Simulation summary

ZnBeO<sub>2</sub> (P4<sub>1</sub>2<sub>1</sub>2)
functional: HSE06
calculated E<sub>gap</sub>: 4.6 eV

MoTe3O9 (P31c)
functional: DD-r2SCANH with spin-orbit coupling
calculated E<sub>gap</sub>: 4.0 eV

La<sub>2</sub>MgC<sub>4</sub> (P4/mbm)
functional: HSE06
calculated E<sub>gap</sub>: 0.0 eV

Cs<sub>2</sub>Rb<sub>3</sub>KTa<sub>2</sub>O<sub>8</sub> (R3)
functional: PBE0
calculated E<sub>gap</sub>: 5.7 eV

Sr<sub>3</sub>PbTe<sub>4</sub> (Pm-3m)
functional: HSE06
calculated E<sub>gap</sub>: 1.8 eV

BeB2C2 (Pmmn)
functional: HSE06
calculated E<sub>gap</sub>: 1.1 eV

YZr<sub>2</sub>Pt<sub>2</sub>AuSb<sub>4</sub> (Cc)
functional: HSEsol
calculated E<sub>gap</sub>: 0.9 eV

TbGaAl (P-6m2)
functional: r²SCAN
remark: 4f levels left out
calculated E<sub>gap</sub>: 0.0 eV